Calculated properties

BEEF-vdW run on Cr2MgO4 [No. 227] finished: formation enthalpy = -2.3 eV/atom; vs expt.: formation enthalpy -1778 kJ/mol (298 K)
revTPSS run on Be4B [No. 129] finished: formation enthalpy = 0.0 eV/atom; vs expt.: formation enthalpy -18.8 kcal/mol (298 K)
HSE06 hybrid DFT run on B2 RhY finished: formation enthalpy = -1.0 eV/atom; vs expt.: formation enthalpy -152 kJ/mol (298 K, high temperature calorimetry)
DFT (PBE) run on Ba2B6O13H4 [No. 4] finished: formation enthalpy = -2.3 eV/atom